amorphous In-Ga-Zn oxide (In:Ga:Zn = 2:3:1), In atom (bonded to 5 O; 2.68 Å from the defect) at interstitial H (charge -1; as a hydroxyl; nearest metals Zn at 2.4 Å, Ga at 2.6 Å, In at 2.7 Å, In at 2.8 Å and Ga at 3.0 Å); LAK on r2SCAN geometries (remark: such values missed their lab check, which had only other elements; a learned potential made the glass; it may ionize in a larger cell; metals trap two of the electrons, and in HSE06 such forms are almost never as stable as charge +1); ¹¹⁵In C_Q: -185 MHz